Relaxed structures from a DFT study of a Ga vacancy near the interface of HfO2 on GaN(0001)

They can include metastable forms and reference structures, such as a clean host or a free molecule. Learned potentials proposed many of the starting structures, and made any amorphous part.

A periodic cell (Ga74H4Hf36N75O73, charge +1, net moment 2 μB), relaxed in r2SCAN:
262
Lattice="11.4785 0 0 -0.4415 11.47 0 0.3635 -0.1144 23.3649" pbc="T T T"
N 1.816 6.986 0.036
N 6.71 0.408 0.088
N 8.935 2.589 0.083
N 5.77 3.386 0.082
N 2.564 3.952 0.065
N 10.945 4.702 0.113
N 10.274 7.865 0.114
N 1.012 10.246 0.107
N 0.555 1.561 0.197
N 4.863 6.394 0.152
N 6.999 8.63 0.217
N 4.156 9.341 0.232
N 7.989 5.65 0.292
N 9.326 10.907 0.338
N 3.671 0.986 0.366
Ga 0.607 8.409 0.581
Ga 4.348 4.568 0.699
Ga 1.242 5.241 0.716
Ga 8.825 9.057 0.725
Ga 8.478 0.831 0.782
Ga 10.72 2.893 0.816
Ga 7.541 3.789 0.776
Ga 9.83 6.094 0.815
Ga 3.487 7.605 0.795
Ga 5.838 10.068 0.843
Ga 2.808 10.613 0.762
Ga 5.394 1.633 0.869
Ga 2.235 2.199 0.883
Ga 6.595 6.864 0.955
Ga -0.338 11.357 0.989
N 1.274 5.102 2.637
N 4.404 4.591 2.711
N 0.838 8.309 2.705
N 8.952 9.083 2.737
N 8.468 0.732 2.756
N 5.391 1.56 2.805
N 2.261 2.252 2.827
N 10.655 2.965 2.79
N 7.568 3.824 2.754
N 9.765 6.094 2.777
N 3.232 7.702 2.787
N 5.816 9.95 2.809
N 2.753 10.725 2.757
N 6.56 6.87 2.866
N -0.352 11.356 2.891
N 1.861 7.401 3.071
Ga 6.705 0.268 3.431
Ga 3.622 1.021 3.412
Ga 8.882 2.52 3.41
Ga 5.785 3.361 3.39
Ga 2.67 4.062 3.399
Ga 11.055 4.778 3.412
Ga 7.976 5.604 3.426
Ga 4.746 6.35 3.426
Ga 10.319 7.832 3.396
Ga 7.148 8.652 3.417
Ga 4.024 9.465 3.418
Ga 1.056 10.157 3.45
Ga 9.32 10.886 3.417
Ga 0.503 1.726 3.455
N 5.792 3.333 5.346
N 6.695 0.234 5.372
N 3.598 1.013 5.364
N 0.5 1.743 5.397
N 8.899 2.532 5.374
N 2.675 4.119 5.359
N 11.111 4.841 5.374
N 7.992 5.612 5.376
N 4.819 6.394 5.365
N 10.306 7.869 5.352
N 7.153 8.646 5.37
N 4.019 9.38 5.366
N 0.983 10.107 5.391
N 9.335 10.915 5.368
Ga 8.466 0.733 6.015
Ga 5.374 1.525 5.974
Ga 2.262 2.294 5.987
Ga 10.671 3.041 6.032
Ga 7.57 3.812 5.995
Ga 4.454 4.587 5.994
Ga 1.383 5.427 6.027
Ga 9.775 6.104 6.013
Ga 6.639 6.884 6.001
Ga 3.46 7.623 6.048
Ga 8.93 9.136 6.022
Ga 5.809 9.907 6.003
Ga 2.732 10.694 6.015
Ga 11.105 11.41 6.004
Ga 0.608 8.295 6.053
N 5.386 1.501 7.909
N 2.277 2.281 7.927
N 7.583 3.802 7.943
N 4.482 4.58 7.932
N 5.801 9.911 7.947
N 11.542 -0.021 7.951
N 8.47 0.721 7.965
N 10.672 3.049 8.001
N 1.376 5.347 7.995
N 9.77 6.105 7.972
N 6.66 6.876 7.959
N 3.564 7.633 7.998
N 0.494 8.379 8.007
N 8.899 9.149 7.976
N 2.72 10.686 7.953
Ga 3.62 1.014 8.543
Ga 5.804 3.282 8.535
Ga 6.692 0.22 8.585
Ga 0.532 1.751 8.6
Ga 8.891 2.506 8.581
Ga 2.725 4.055 8.557
Ga 11.087 4.848 8.647
Ga 7.993 5.599 8.582
Ga 4.899 6.358 8.61
Ga 7.126 8.662 8.633
Ga 4.046 9.419 8.611
Ga 0.944 10.185 8.58
Ga 9.356 10.925 8.643
Ga 1.814 7.122 8.667
Ga 10.195 7.879 8.66
N 6.699 0.205 10.528
N 3.643 1.014 10.463
N 5.812 3.261 10.458
N 2.761 4.041 10.491
N 7.975 5.591 10.53
N 0.934 10.198 10.511
N 0.564 1.765 10.571
N 8.892 2.485 10.551
N 4.876 6.359 10.572
N 1.793 7.118 10.633
N 10.182 7.88 10.616
N 7.115 8.681 10.585
N 4.029 9.42 10.56
N 9.378 10.933 10.606
N 11.1 4.858 10.656
Ga 2.369 2.269 11.136
Ga 10.671 3.028 11.079
Ga 7.547 3.786 11.051
Ga 4.526 4.53 11.132
Ga 6.668 6.898 11.149
Ga 0.459 8.454 11.144
Ga 2.707 10.724 11.089
Ga 8.441 0.671 11.168
Ga 5.398 1.497 11.161
Ga 1.463 5.273 11.159
Ga 3.567 7.661 11.21
Ga 11.577 -0.019 11.265
Ga 9.695 6.119 11.307
Ga 5.772 9.945 11.273
Ga 8.873 9.162 11.354
O 10.6 2.803 12.93
O 7.515 3.673 12.917
H 8.845 9.252 12.904
O 2.5 11.036 12.867
O 5.377 1.283 12.963
O 2.508 2.393 13.026
O 4.816 4.223 12.952
O 2.071 5.263 12.963
O 6.413 6.899 12.989
O 0.62 8.633 13.014
O 0.331 0.086 13.135
O 8.311 0.61 13.089
O 9.239 6.23 13.079
O 3.389 7.877 13.091
O 5.641 9.93 13.13
Hf 8.815 2.469 13.902
Hf 1.54 7.049 13.897
Hf 0.7 1.937 13.991
Hf 6.46 5.103 14.088
Hf 3.927 0.83 14.164
Hf 5.143 8.037 14.187
Hf 3.363 4.348 14.35
Hf 1.234 10.204 14.342
O 4.715 6.034 14.619
Hf 6.885 11.083 14.619
O 11.445 5.985 14.686
Hf 9.437 6.186 15.016
O 6.818 9.006 14.973
O 8.951 4.107 15.056
O 1.888 0.813 15.16
O 1.489 3.415 15.208
O 3.093 10.446 15.161
O 10.463 1.842 15.37
O 2.425 5.921 15.438
O 5.574 0.388 15.543
O 7.755 1.702 15.511
O 3.989 2.537 15.45
O 1.459 8.28 15.49
O 7.44 6.331 15.576
O 6.044 4.098 15.778
O -0.146 10.166 15.805
O 8.548 10.722 15.865
O 4.302 8.379 16.119
O 9.702 7.943 16.23
Hf 0.704 4.955 16.333
Hf 7.838 8.839 16.649
Hf 10.704 0.175 16.673
Hf 6.02 2.222 16.693
Hf 4.202 10.392 16.847
Hf 9.377 3.139 16.903
O 9.986 5.259 16.863
Hf 2.522 2.203 17.029
Hf 2.99 7.14 17.007
O 6.245 10.165 17.132
Hf 0 8.594 17.176
O 4.667 5.867 17.308
O 2.433 4.343 17.368
Hf 6.701 5.457 17.414
O 0.842 1.198 17.542
O 0.72 6.598 17.532
O 7.549 3.441 17.585
O 11.395 3.609 17.62
O 3.553 0.51 17.692
O 6.91 7.499 17.908
O 2.067 8.911 17.862
O 9.805 1.433 18.045
O 4.44 2.824 18.088
O 10.647 10.2 18.202
O 6.117 0.92 18.351
O 8.21 9.572 18.664
Hf 3.854 4.717 18.769
O 8.426 5.781 18.825
O 4.43 9.853 18.847
Hf 10.411 5.607 18.867
O 3.086 6.728 19.081
O 10.386 7.644 19.135
Hf 11.534 2.25 19.183
O 5.888 4.835 19.238
Hf 6.389 10.572 19.152
O 2.168 2.661 19.307
Hf 4.311 1.14 19.606
O 10.073 3.706 19.638
Hf 7.934 7.579 19.701
Hf 2.852 8.974 19.712
Hf 9.643 10.476 19.954
O 11.389 0.567 20.318
O 2.323 10.758 20.332
O 8.357 0.164 20.431
O 6.446 8.919 20.426
O 1.33 5.099 20.629
O 5.702 0.05 20.741
O 5.53 2.499 20.694
O 1.318 7.913 20.786
O 3.892 4.707 20.925
O 9.027 8.75 21.019
Hf 6.169 4.389 21.14
O 10.056 5.889 21.087
O 3.983 7.959 21.14
O 6.877 6.458 21.183
O 0.22 2.843 21.29
O 7.93 3.402 21.268
Hf 2.612 6.432 21.288
Hf 10.822 7.832 21.282
O 11.158 9.871 21.265
O 2.952 1.482 21.358
Hf 2.163 3.342 21.388
Hf 7.08 1.319 21.493
Hf 1.422 -0.027 21.617
Hf 9.997 3.907 21.666
Hf 5.786 8.027 22.032
H 3.987 0.979 22.712
H 8.255 5.766 22.663
H 9.796 10.787 22.691

A periodic cell (Ga74H4Hf36N75O73, charge +2, net moment 1 μB), relaxed in r2SCAN:
262
Lattice="11.4785 0 0 -0.4415 11.47 0 0.3635 -0.1144 23.3649" pbc="T T T"
N 10.288 7.961 0.004
N 1.023 10.414 0.005
N 6.718 0.471 0.073
N 8.955 2.72 0.121
N 5.769 3.488 0.105
N 0.612 1.774 0.152
N 1.889 7.136 0.194
N 7.019 8.707 0.199
N 3.662 1.083 0.336
N 2.569 4.127 0.258
N 11.081 4.842 0.317
N 8.045 5.726 0.279
N 4.858 6.5 0.266
N 4.143 9.38 0.326
N 9.35 11.038 0.264
Ga 8.862 9.166 0.647
Ga 2.803 10.692 0.743
Ga 8.489 0.945 0.763
Ga 5.402 1.716 0.844
Ga 10.738 3.051 0.849
Ga 7.542 3.884 0.806
Ga 4.388 4.663 0.785
Ga 9.892 6.224 0.803
Ga 0.121 0.058 0.902
Ga 2.277 2.325 0.944
Ga 1.316 5.457 0.931
Ga 5.849 10.13 0.864
Ga 6.655 6.938 0.969
Ga 3.498 7.671 1.04
N 8.477 0.842 2.732
N 8.885 9.226 2.672
N 2.678 10.685 2.738
N 0.07 0.047 2.809
N 5.391 1.569 2.781
N 10.749 3.14 2.827
N 7.619 3.89 2.769
N 4.516 4.593 2.767
N 9.837 6.241 2.778
N 5.783 9.987 2.816
N 2.301 2.345 2.867
N 6.664 6.918 2.871
N 1.578 5.651 3.002
N 3.349 7.483 3.029
Ga 6.721 0.307 3.421
Ga 3.623 1.023 3.414
Ga 8.953 2.615 3.413
Ga 5.854 3.351 3.414
Ga 11.154 4.969 3.447
Ga 8.058 5.662 3.44
Ga 10.195 8.02 3.412
Ga 7.138 8.722 3.417
Ga 3.985 9.44 3.44
Ga 0.923 10.218 3.418
Ga 9.319 10.995 3.376
Ga 0.534 1.835 3.475
Ga 2.795 4.128 3.474
Ga 4.915 6.323 3.488
N 1.957 7.041 3.543
N 1.936 7.06 5.111
N 10.255 7.913 5.347
N 0.988 10.178 5.349
N 9.361 10.956 5.331
N 6.741 0.255 5.357
N 3.643 0.993 5.352
N 0.538 1.777 5.404
N 8.946 2.554 5.368
N 5.859 3.313 5.359
N 2.777 4.052 5.404
N 11.141 4.853 5.385
N 8.067 5.618 5.381
N 4.988 6.349 5.408
N 7.18 8.674 5.364
N 4.08 9.417 5.366
Ga 0.561 8.376 5.913
Ga 11.556 -0.012 5.997
Ga 8.498 0.764 6.003
Ga 5.415 1.52 5.976
Ga 2.318 2.262 6
Ga 10.7 3.064 6.034
Ga 7.622 3.824 6.002
Ga 4.543 4.569 6.026
Ga 1.441 5.313 5.976
Ga 9.822 6.125 6.025
Ga 6.744 6.895 6.027
Ga 3.663 7.625 5.966
Ga 8.928 9.193 6.027
Ga 5.853 9.941 6
Ga 2.76 10.689 5.998
N 11.566 -0.02 7.938
N 5.417 1.491 7.906
N 2.312 2.264 7.934
N 7.62 3.803 7.946
N 4.53 4.57 7.95
N 1.424 5.342 7.934
N 3.605 7.618 7.917
N 0.543 8.36 7.883
N 5.838 9.908 7.942
N 2.748 10.674 7.929
N 8.5 0.726 7.951
N 10.708 3.052 8
N 9.81 6.107 7.97
N 6.714 6.882 7.973
N 8.929 9.162 7.972
Ga 3.654 0.996 8.537
Ga 5.843 3.268 8.538
Ga 2.765 4.048 8.541
Ga 0.97 10.165 8.527
Ga 6.725 0.213 8.582
Ga 0.562 1.748 8.596
Ga 8.925 2.505 8.579
Ga 11.134 4.852 8.626
Ga 8.034 5.598 8.588
Ga 4.941 6.356 8.596
Ga 1.856 7.116 8.594
Ga 10.241 7.886 8.617
Ga 7.162 8.663 8.646
Ga 4.075 9.401 8.578
Ga 9.38 10.933 8.638
N 6.726 0.186 10.521
N 3.671 0.988 10.452
N 8.914 2.47 10.545
N 5.83 3.241 10.455
N 2.787 4.024 10.474
N 7.998 5.576 10.526
N 4.052 9.395 10.53
N 0.953 10.172 10.46
N 0.583 1.751 10.569
N 11.13 4.851 10.636
N 4.901 6.347 10.558
N 1.821 7.102 10.565
N 10.212 7.874 10.575
N 7.141 8.662 10.597
N 9.395 10.923 10.596
Ga 7.566 3.773 11.032
Ga 5.424 1.477 11.147
Ga 2.396 2.249 11.109
Ga 10.689 3.024 11.061
Ga 4.549 4.518 11.124
Ga 1.494 5.264 11.13
Ga 0.49 8.43 11.103
Ga 2.723 10.694 11.051
Ga 11.599 -0.046 11.226
Ga 8.461 0.656 11.168
Ga 6.691 6.876 11.161
Ga 3.584 7.641 11.185
Ga 9.72 6.114 11.278
Ga 8.905 9.146 11.342
Ga 5.79 9.924 11.262
O 2.486 10.986 12.832
O 5.406 1.238 12.948
O 10.583 2.806 12.917
O 7.487 3.63 12.886
O 2.089 5.241 12.938
H 8.891 9.237 12.894
O 2.524 2.324 12.997
O 4.821 4.203 12.952
O 9.217 6.244 13.039
O 6.398 6.829 13
O 0.627 8.593 12.974
O 0.326 0.037 13.103
O 8.306 0.589 13.098
O 3.38 7.83 13.069
O 5.641 9.9 13.117
Hf 0.688 1.893 13.918
Hf 8.8 2.45 13.88
Hf 1.514 7.001 13.882
Hf 3.939 0.765 14.105
Hf 6.474 5.043 14.107
Hf 5.104 7.964 14.191
Hf 3.371 4.321 14.35
Hf 1.209 10.156 14.31
O 11.393 5.946 14.628
O 4.71 5.991 14.644
Hf 6.861 11.016 14.597
O 8.781 4.124 15.01
Hf 9.379 6.203 14.978
O 6.769 8.959 14.967
O 1.877 0.794 15.147
O 1.464 3.375 15.104
O 3.074 10.397 15.122
O 10.429 1.833 15.328
O 4.013 2.456 15.41
O 2.392 5.877 15.416
O 5.569 0.321 15.53
O 7.728 1.725 15.549
O 1.401 8.26 15.461
O 7.38 6.345 15.635
O 5.936 4.071 15.806
O 11.32 10.184 15.785
O 8.501 10.671 15.878
O 4.218 8.294 16.122
O 9.655 7.924 16.222
Hf 0.642 4.868 16.251
Hf 10.629 0.163 16.644
Hf 5.982 2.158 16.686
Hf 7.745 8.718 16.664
O 9.911 5.255 16.764
Hf 4.159 10.3 16.819
Hf 2.502 2.067 16.874
Hf 9.243 3.104 16.869
Hf 2.897 7.05 17.041
Hf -0.017 8.564 17.127
O 6.193 10.095 17.127
O 2.365 4.152 17.258
Hf 6.509 5.425 17.434
O 4.461 5.769 17.389
O 0.739 6.515 17.404
O 0.819 1.266 17.598
O 7.44 3.427 17.605
O 11.233 3.636 17.599
O 3.495 0.385 17.664
O 2 8.828 17.9
O 9.725 1.43 17.989
O 6.697 7.469 17.958
O 10.59 10.183 18.148
O 4.22 2.666 18.194
O 6.075 0.869 18.354
O 8.155 9.465 18.643
Hf 10.289 5.576 18.738
O 8.332 5.829 18.725
O 4.375 9.775 18.848
Hf 3.605 4.543 18.856
O 10.662 7.585 19.052
Hf 6.351 10.489 19.131
Hf 11.464 2.352 19.195
O 5.714 4.72 19.246
O 2.893 6.631 19.227
Hf 4.276 0.973 19.611
O 1.813 3.295 19.553
O 9.921 3.736 19.596
Hf 2.809 8.888 19.742
Hf 7.737 7.517 19.762
Hf 9.618 10.448 19.887
O 11.353 0.588 20.245
O 2.368 10.752 20.297
O 8.324 0.102 20.374
O 6.397 8.91 20.492
O 5.679 -0.059 20.741
O 5.441 2.38 20.76
O 9.02 8.662 20.888
O 3.807 4.643 21.03
O 9.866 5.91 21.005
Hf 6.015 4.289 21.146
Hf 10.801 7.744 21.128
O 2.768 1.579 21.155
O 7.831 3.309 21.231
O 1.166 5.293 21.211
O 6.726 6.401 21.218
O 1.378 8.034 21.16
O 3.989 7.989 21.165
O 11.127 9.849 21.16
O 11.408 2.855 21.338
Hf 7.048 1.238 21.442
Hf 1.405 -0.008 21.48
Hf 2.723 6.388 21.476
Hf 1.843 3.4 21.643
Hf 9.777 3.942 21.617
Hf 5.726 8.047 22.136
H 9.784 10.945 22.613
H 3.955 1.075 22.685
H 8.268 5.853 22.657
Ga 1.021 8.444 23.312

A periodic cell (Ga74H4Hf36N75O73, charge +1), relaxed in r2SCAN:
262
Lattice="11.4785 0 0 -0.4415 11.47 0 0.3635 -0.1144 23.3649" pbc="T T T"
N 6.714 0.41 0.078
N 8.944 2.596 0.074
N 5.775 3.37 0.081
N 2.57 3.964 0.084
N 10.958 4.719 0.12
N 4.879 6.373 0.115
N 1.813 7.019 0.101
N 10.233 7.865 0.068
N 1 10.261 0.086
N 0.562 1.584 0.182
N 6.987 8.63 0.2
N 4.152 9.334 0.235
N 7.998 5.636 0.268
N 9.327 10.918 0.319
N 3.671 0.974 0.37
Ga 0.547 8.433 0.611
Ga 4.368 4.561 0.705
Ga 1.247 5.256 0.714
Ga 8.808 9.071 0.702
Ga 8.481 0.84 0.771
Ga 10.727 2.907 0.801
Ga 7.545 3.783 0.772
Ga 9.827 6.106 0.804
Ga 3.51 7.583 0.843
Ga 5.837 10.073 0.835
Ga 2.792 10.597 0.762
Ga 5.395 1.621 0.869
Ga 2.243 2.199 0.878
Ga 6.616 6.857 0.936
Ga -0.34 11.38 0.977
N 0.359 8.55 2.592
N 8.478 0.759 2.743
N 7.581 3.812 2.75
N 4.454 4.571 2.716
N 1.301 5.087 2.656
N 3.764 7.684 2.743
N 8.882 9.133 2.714
N 5.389 1.54 2.804
N 2.275 2.254 2.823
N 10.675 2.995 2.779
N 9.775 6.097 2.768
N 6.676 6.853 2.845
N 5.842 9.987 2.795
N 2.736 10.677 2.76
N -0.37 11.415 2.878
Ga 6.727 0.281 3.43
Ga 3.622 0.986 3.408
Ga 8.9 2.528 3.408
Ga 5.809 3.33 3.395
Ga 2.737 4.043 3.416
Ga 11.046 4.797 3.424
Ga 8.02 5.579 3.428
Ga 4.911 6.308 3.441
Ga 10.2 7.872 3.393
Ga 7.131 8.664 3.411
Ga 4.074 9.464 3.419
Ga 1.008 10.165 3.44
Ga 9.313 10.909 3.407
Ga 0.51 1.753 3.458
N 6.713 0.243 5.372
N 3.611 0.988 5.359
N 0.505 1.763 5.398
N 8.906 2.526 5.371
N 5.812 3.312 5.35
N 2.718 4.059 5.362
N 11.093 4.816 5.375
N 8.025 5.591 5.379
N 4.926 6.349 5.377
N 10.219 7.882 5.352
N 7.137 8.647 5.367
N 4.06 9.415 5.366
N 0.963 10.163 5.381
N 9.332 10.924 5.364
N 1.835 7.112 5.63
Ga 11.536 -0.027 6.002
Ga 8.472 0.738 6.02
Ga 5.382 1.513 5.976
Ga 2.284 2.259 5.989
Ga 10.66 3.034 6.039
Ga 7.582 3.802 6.002
Ga 4.486 4.569 6.005
Ga 1.374 5.279 6.023
Ga 9.786 6.103 6.026
Ga 6.698 6.869 6.015
Ga 3.649 7.646 6.02
Ga 0.466 8.415 6.032
Ga 8.893 9.154 6.028
Ga 5.827 9.929 6.01
Ga 2.732 10.678 6.012
N 5.391 1.494 7.913
N 2.285 2.268 7.931
N 4.494 4.571 7.941
N 11.541 -0.016 7.952
N 8.475 0.722 7.97
N 10.676 3.047 8.008
N 7.592 3.798 7.95
N 1.384 5.323 7.988
N 9.782 6.102 7.982
N 6.684 6.874 7.973
N 3.595 7.629 7.978
N 0.485 8.387 7.989
N 8.898 9.155 7.983
N 5.811 9.913 7.955
N 2.723 10.677 7.952
Ga 3.627 1.003 8.547
Ga 5.814 3.272 8.542
Ga 6.699 0.218 8.594
Ga 0.537 1.751 8.606
Ga 8.897 2.503 8.592
Ga 2.739 4.042 8.563
Ga 8.007 5.592 8.594
Ga 4.918 6.35 8.612
Ga 1.825 7.12 8.614
Ga 7.132 8.663 8.647
Ga 4.054 9.417 8.611
Ga 0.946 10.19 8.579
Ga 9.359 10.928 8.65
Ga 11.094 4.843 8.655
Ga 10.193 7.881 8.663
N 6.704 0.202 10.536
N 3.648 1.009 10.467
N 5.818 3.255 10.464
N 2.768 4.035 10.493
N 7.982 5.586 10.539
N 0.938 10.197 10.508
N 0.568 1.763 10.577
N 8.897 2.482 10.559
N 4.884 6.355 10.572
N 1.801 7.116 10.594
N 10.187 7.879 10.617
N 7.12 8.679 10.597
N 4.034 9.416 10.559
N 9.381 10.932 10.612
N 11.107 4.856 10.66
Ga 2.373 2.265 11.14
Ga 10.676 3.027 11.085
Ga 7.552 3.782 11.058
Ga 4.532 4.527 11.134
Ga 1.472 5.278 11.149
Ga 0.47 8.448 11.131
Ga 2.711 10.719 11.09
Ga 8.445 0.668 11.178
Ga 5.401 1.493 11.169
Ga 6.674 6.894 11.156
Ga 3.568 7.656 11.2
Ga 11.581 -0.022 11.267
Ga 9.702 6.118 11.31
Ga 5.775 9.942 11.28
Ga 8.88 9.16 11.363
O 10.597 2.805 12.935
O 7.511 3.669 12.922
H 8.858 9.248 12.912
O 2.497 11.036 12.867
O 5.376 1.282 12.97
O 2.508 2.391 13.029
O 4.815 4.221 12.954
O 2.072 5.268 12.955
O 6.411 6.896 12.994
O 0.626 8.629 13.002
O 0.329 0.085 13.136
O 8.308 0.607 13.097
O 9.238 6.233 13.078
O 3.387 7.87 13.082
O 5.632 9.931 13.134
Hf 8.813 2.467 13.908
Hf 1.536 7.047 13.898
Hf 0.698 1.936 13.992
Hf 6.459 5.1 14.093
Hf 3.922 0.83 14.167
Hf 5.136 8.034 14.188
Hf 3.361 4.349 14.349
Hf 1.23 10.201 14.34
O 4.711 6.032 14.62
Hf 6.876 11.084 14.627
O 11.44 5.983 14.681
Hf 9.431 6.188 15.015
O 6.812 9.005 14.971
O 8.936 4.108 15.058
O 1.883 0.813 15.163
O 1.486 3.416 15.205
O 3.087 10.446 15.161
O 10.459 1.845 15.37
O 2.421 5.921 15.436
O 5.565 0.391 15.547
O 7.75 1.704 15.519
O 3.984 2.538 15.453
O 1.451 8.281 15.486
O 7.434 6.332 15.579
O 6.034 4.099 15.783
O 11.327 10.167 15.801
O 8.544 10.723 15.865
O 4.291 8.376 16.119
O 9.696 7.944 16.226
Hf 0.697 4.953 16.329
Hf 7.832 8.839 16.647
Hf 10.702 0.177 16.671
Hf 6.011 2.223 16.699
Hf 4.194 10.39 16.848
Hf 9.365 3.139 16.906
O 9.983 5.26 16.855
Hf 2.518 2.206 17.03
Hf 2.981 7.134 17.012
O 6.238 10.17 17.125
Hf -0.006 8.594 17.175
O 4.654 5.867 17.314
O 2.426 4.345 17.368
Hf 6.687 5.461 17.417
O 0.838 1.204 17.546
O 0.719 6.597 17.525
O 7.538 3.444 17.59
O 11.386 3.611 17.619
O 3.547 0.511 17.695
O 6.895 7.506 17.906
O 2.059 8.907 17.864
O 9.798 1.432 18.043
O 4.428 2.825 18.094
O 10.643 10.205 18.197
O 6.111 0.922 18.353
O 8.204 9.578 18.656
Hf 3.839 4.718 18.781
O 8.417 5.791 18.809
O 4.427 9.843 18.844
Hf 10.398 5.611 18.856
O 3.076 6.725 19.093
O 10.394 7.648 19.117
Hf 6.383 10.572 19.15
Hf 11.523 2.256 19.184
O 5.875 4.84 19.243
O 2.15 2.689 19.32
Hf 4.308 1.14 19.612
O 10.054 3.708 19.628
Hf 7.926 7.588 19.695
Hf 2.848 8.967 19.713
Hf 9.639 10.486 19.946
O 11.383 0.576 20.322
O 2.331 10.764 20.322
O 8.35 0.17 20.424
O 6.442 8.921 20.426
O 5.697 0.051 20.741
O 5.525 2.504 20.695
O 1.332 5.119 20.679
O 1.33 7.914 20.814
O 3.887 4.707 20.937
O 9.026 8.759 21.002
Hf 6.153 4.4 21.148
O 10.048 5.893 21.065
O 3.984 7.964 21.142
O 6.884 6.461 21.171
O 11.163 9.871 21.238
O 11.678 2.86 21.283
O 7.921 3.409 21.265
Hf 2.622 6.442 21.33
Hf 10.821 7.836 21.268
O 2.952 1.488 21.357
Hf 2.145 3.345 21.398
Hf 7.074 1.327 21.487
Hf 1.428 -0.033 21.607
Hf 9.978 3.918 21.654
Hf 5.787 8.018 22.033
H 8.262 5.754 22.64
H 3.987 0.962 22.715
H 9.799 10.805 22.672
